{"formula": "surface reaction Al(CH₃)₂Cl_ads → Al(CH₃)₂_ads + Cl_ads on single-crystal Mo(111)", "xc": "r2SCAN+rVV10//rev-vdW-DF2", "remark": "this method puts whole depositions too far uphill", "reaction energy at infinite separation of the adsorbed species [eV]": -0.11}
{"formula": "the reaction TiF4* + SiCl3* → TiF3* + SiCl3F* on Si-terminated C49-TiSi2(021) (axes a < c < b)", "xc": "RPBE//rev-vdW-DF2", "remark": "this method puts whole depositions too far uphill; the surface itself rearranges", "reaction energy at infinite separation of the adsorbed species [eV]": 0.02}
{"formula": "amorphous Al₂O₃ film surface with an areal OH density of 7.2/nm²", "case": "reaction [C2H5O]* + MoCl5 → Cl* + [C2H5O]MoCl4 at a full inhibitor layer of ethanol (bound by EtOH + OH* → C2H5O* + H2O; 5.4 per nm²), 1.11 nm² supercell", "xc": "HSE06-D3(BJ)//r2SCAN+rVV10", "remark": "not checked against measurements; in the adsorbed product the ligand only bridges to the surface; one patch of a glass that a learned potential made; the slab has a lower form", "energy of the adsorbed products relative to the separated reactants [eV]": -1.92}
{"formula": "CH₃C(C)CH* → CH₃CCH* + C* on Al/Co-terminated CoAl(110)", "xc": "optB88-vdW//rev-vdW-DF2", "remark": "not checked against measurements", "reaction energy at infinite separation of the adsorbed species [eV]": -0.45}
{"formula": "amorphous HfO₂ film surface with an areal OH density of 6.7/nm²", "case": "reaction GeH4 → GeH3* + H*, 1.19 nm² supercell", "xc": "optB88-vdW//r2SCAN+rVV10", "remark": "not checked against measurements; one patch of a glass that a learned potential made; the product is barely a minimum", "energy of the adsorbed products relative to the separated reactants [eV]": 1.01}
{"formula": "the reaction CH2OH* → CH2* + OH* on Ru(10-11)", "xc": "rev-vdW-DF2", "remark": "not checked against measurements", "reaction energy at infinite separation of the adsorbed species [eV]": -1.16}
{"formula": "splitting of adsorbed MoOBr₄ into adsorbed MoOBr₃ and one bromine adatom on the silicon-terminated (10-11) plane of hexagonal MoSi₂", "xc": "r2SCAN+rVV10//rev-vdW-DF2", "remark": "this method puts whole depositions too far uphill; the surface itself rearranges", "reaction energy at infinite separation of the adsorbed species [eV]": -0.98}
{"formula": "Ir(111) with 1.0 F per nm² on its terrace", "case": "etch step *IrF4 + *F → IrF5(g) (the Ir is an adatom, and takes F from the terrace), 1.02 nm² cell", "xc": "RPBE//r2SCAN+rVV10", "remark": "not checked against measurements", "reaction energy, final state the adsorbed product in its most stable form found [eV]": 0.13}
{"formula": "reaction AlH(N(CH3)2)2* → Al(N(CH3)2)2* + H* on Al-terminated Al3Ti(110)", "xc": "RPBE//rev-vdW-DF2", "remark": "this method puts whole depositions too far uphill", "reaction energy at infinite separation of the adsorbed species [eV]": 0.13}
{"formula": "TiN(111) covered by a complete O layer continuing the N sublattice, with H on one third of the O atoms", "case": "reaction O-H* + HfCp(NMe2)3 → O-Hf(C5H5)(NMe2)2* + HNMe2 (with further changes of bonds; HfCp(NMe2)3 = (cyclopentadienyl)tris(dimethylamido)hafnium), 0.93 nm² supercell", "xc": "RPBE//r2SCAN+rVV10", "remark": "not checked against measurements; other bonds change too; the gaseous product is hardly bound there", "energy of the adsorbed products relative to the separated reactants [eV]": 0.92}
{"formula": "SiOCH model surface of methylated a-SiO₂ (2.8 Si-CH₃/nm², 1.4 OH/nm²)", "case": "reaction Ru(chd)(CO)3 → Ru(chd)(CO)2* + CO (Ru(chd)(CO)3 = tricarbonyl(1,3-cyclohexadiene)ruthenium) at a full inhibitor layer of (dimethylamino)trimethylsilane (bound by SiMe3(NMe2) + H* → SiC3H9* + C2H7N; 0.7 per nm²), 1.45 nm² supercell", "xc": "r2SCAN+rVV10", "remark": "not checked against measurements; a product has no bond to the surface, and might desorb; one patch of a glass that a learned potential made; the slab may have a lower form", "energy of the adsorbed products relative to the separated reactants [eV]": 1.05, "net reaction energy with reactants and products at infinite separation [eV]": 1.29}
{"formula": "bare NiSi(010) slab cut from the Pnma cell with b as its shortest edge", "case": "reaction MoCl5 → MoCl4* + Cl*, 1.13 nm² supercell", "xc": "r2SCAN+rVV10", "remark": "not checked against measurements; the slab has a lower form", "energy of the adsorbed products relative to the separated reactants [eV]": -4.76}
{"formula": "dissociation step *CCHCCHC → *CHCCHC + *C on the (111) facet of Rh", "xc": "rev-vdW-DF2", "remark": "not checked against measurements", "reaction energy at infinite separation of the adsorbed species [eV]": -0.06}
{"formula": "elementary step AlH₃Cl* + NiCl* → AlH₂Cl* + NiHCl* on Al/Ni-terminated NiAl(110)", "xc": "rev-vdW-DF2", "remark": "this method puts whole depositions too far uphill", "reaction energy at infinite separation of the adsorbed species [eV]": -0.23}
{"formula": "otherwise clean Si(001)-2×1, with its top layer of Ge", "case": "reaction BCl* → B* + Cl* (decomposition of an adsorbed fragment; the group's Cl moves to a surface Ge atom that is three or more bonds from its site) bridging neighbouring atoms of two dimers in one row (Ge and Ge), 2.36 nm² cell", "xc": "r2SCAN+rVV10", "remark": "not checked against measurements; the surface rearranged as it relaxed", "Δ_rE [eV]": 0.91, "E_rxn to the product, at the best site located [eV]": 0.66}
{"formula": "the reaction SiBr2Cl2* → SiBrCl2* + Br* on Si-terminated TiSi(210) (axes b < c < a)", "xc": "r2SCAN+rVV10//rev-vdW-DF2", "remark": "not checked against measurements", "reaction energy at infinite separation of the adsorbed species [eV]": -1.74}
{"formula": "surface reaction CCCH₂O_ads → CCCHO_ads + H_ads on single-crystal Cu(111)", "xc": "optB88-vdW//rev-vdW-DF2", "remark": "not checked against measurements", "reaction energy at infinite separation of the adsorbed species [eV]": 0.25}
{"formula": "SiH₂N(CH₃)₂(a) → N(CH₃)₂(a) + SiH₂(a) at the Si-terminated NiSi₂(111) surface", "xc": "r2SCAN+rVV10//rev-vdW-DF2", "remark": "not checked against measurements", "reaction energy at infinite separation of the adsorbed species [eV]": 0.00}
{"formula": "reaction Al(CH3CH(CH2)CH3)2(EtCp)* → Al(CH3CH(CH2)CH3)2* + (EtCp)* on Al-terminated RuAl(100)", "xc": "rev-vdW-DF2", "remark": "this method puts whole depositions too far uphill", "reaction energy at infinite separation of the adsorbed species [eV]": 0.08}
{"formula": "reaction Mo((CH3)3CNH)(NH)* → Mo((CH3)3CNH)N* + H* on Mo/N-terminated β-Mo2N(001)", "xc": "r2SCAN+rVV10//rev-vdW-DF2", "remark": "this method puts whole depositions too far uphill", "reaction energy at infinite separation of the adsorbed species [eV]": 0.21}
{"formula": "the reaction Al(CH3)2(Cp)* → Al(CH3)2* + (Cp)* on Al/Ir-terminated IrAl(110)", "xc": "r2SCAN+rVV10//rev-vdW-DF2", "remark": "this method puts whole depositions too far uphill", "reaction energy at infinite separation of the adsorbed species [eV]": 0.39}
{"formula": "porous organosilicate glass (SiCOH) with a CH3:Si ratio of 2:3 (Si₂₇C₁₈O₄₅H₅₄ model)", "case": "reaction Si-CH3 + HF → Si-F + CH4 of one molecule with one Si-CH3 bond, site-averaged over 3 representative bonds", "xc": "r2SCAN on r2SCAN+rVV10 geometries", "remark": "the same calculation in r2SCAN+rVV10 missed its lab check on reaction energies; the glass is a bond-switching model", "E(reacted glass) + E(gas-phase by-product) − E(pristine glass) − E(gas-phase reactant) [eV]": -1.63}
{"formula": "surface reaction BHCl₂_ads → BHCl_ads + Cl_ads on single-crystal Ni(111)", "xc": "optB88-vdW//rev-vdW-DF2", "remark": "not checked against measurements", "reaction energy at infinite separation of the adsorbed species [eV]": -0.65}
{"formula": "Si(100)-(2×1), with one F on each dimer atom", "case": "etch step (*Si)2(*SiF)SiF + HF(g) → (*Si)(*SiF)SiF2 + *SiH (HF breaking the Si-Si back bond; doped with As; As in place of a subsurface Si, two bonds from the site), 1.18 nm² cell", "xc": "rev-vdW-DF2//r2SCAN+rVV10", "remark": "not checked against measurements; a state is metallic, and so sensitive to the k-mesh; for very heavy doping, and the dopant's effect is uncertain by about 0.1 eV", "energy of reaction (infinitely separated reactants to product) [eV]": -0.61}
{"formula": "splitting of chemisorbed CH₂CHCHCH₂ into adsorbed CH₂CHCHCH and a hydrogen adatom on Al-terminated θ-CuAl₂(001)", "xc": "rev-vdW-DF2", "remark": "not checked against measurements", "reaction energy at infinite separation of the adsorbed species [eV]": 0.49}
{"formula": "reaction SiI₂CH₂CHCH₂* → CH₂CHCH₂* + SiI₂* on Ni-terminated δ-Ni₂Si(100) (axes b < a < c)", "xc": "rev-vdW-DF2", "remark": "not checked against measurements; a bond is so stretched that an adsorbate may be little more than its pieces", "reaction energy at infinite separation of the adsorbed species [eV]": 0.18}
{"formula": "surface reaction Rh(CH₂CHCH₂)(CO)₂(ads) + H(ads) → Rh(CO)₂(ads) + CH₃CHCH₂(ads) on Al/Rh-terminated RhAl(110)", "xc": "rev-vdW-DF2", "remark": "this method puts whole depositions too far uphill", "reaction energy at infinite separation of the adsorbed species [eV]": -0.18}
{"formula": "non-crystalline Al₂SiO₅", "case": "reaction Al-O + HF → Al-F + H-O of one molecule with one Al-O bond, at one 1.72 Å bond selected for a low transition-state energy, attacked Al coordinated by 4 O, leaving O by 1 Si and 1 Al, Al–O–Si angle 121°", "xc": "r2SCAN on r2SCAN+rVV10 geometries", "remark": "the same calculation in r2SCAN+rVV10 missed its lab check on reaction energies; a learned potential made the glass; other bonds change too; the search is unsure in glasses with a metal; the attacked bond doesn't fully break", "reaction energy ΔE referenced to the isolated molecule and the bare glass, negative if favorable [eV]": -1.45}
{"formula": "the reaction SiBr2I2* → SiBrI2* + Br* on Si-terminated TaSi2(10-12)", "xc": "rev-vdW-DF2", "remark": "not checked against measurements", "reaction energy at infinite separation of the adsorbed species [eV]": -1.54}
{"formula": "bare (110) face of tungsten", "case": "reaction Hf(OiPr)4 → Hf(OiPr)3* + OiPr* (Hf(OiPr)4 = tetraisopropoxohafnium) at a full inhibitor layer of butanethiol (bound by BuSH → C4H9* + S* + ½ H2; 2.7 per nm²), less one molecule per cell,, 1.48 nm² supercell", "xc": "optB88-vdW//r2SCAN+rVV10", "remark": "not checked against measurements; the inhibitors move aside, over an unknown barrier", "energy of the adsorbed products relative to the separated reactants [eV]": -1.56}
{"formula": "otherwise H-covered 4H-SiC(000-1)", "case": "reaction SiH2Cl* + H* → SiH2* + HCl(g) (elimination from an adsorbed fragment; the group's Cl leaves with the other site's H, and its Si atom bonds to that site) at two neighbouring top atoms (C-SiH2Cl and C-H), 0.98 nm² cell", "xc": "HSE06-D3(BJ)//r2SCAN+rVV10", "remark": "not checked against measurements", "ΔE_rxn (to separated products) [eV]": 2.91, "reaction energy (to the adsorbed products, before desorption) [eV]": 2.56, "volatile by-product desorption energy [eV]": 0.35}